We ran vdW-DF3-opt1 on Cu3Sn (I4/mmm) and found that its density of electronic states g(E) within roughly 0.4 eV on either side of the Fermi level is 0.263 states/eV per atom.
We ran DFT (r2SCAN) on C54 TiGe2 (Fddd) and found that its density of electronic states g(E) within roughly 0.4 eV on either side of the Fermi level is 0.350 states/eV per atom.
We ran hybrid DFT (HSE06) on CoGeSr₂ (R3m) and found that its density of electronic states g(E) within roughly 0.4 eV on either side of the Fermi level is 0.801 states/eV per atom.
We ran DFT (r2SCAN) on Sc4Ag2MgCu (C2/m) (2 + 2 superlattice) and found that its density of electronic states g(E) within roughly 0.4 eV on either side of the Fermi level is 0.798 states/eV per atom.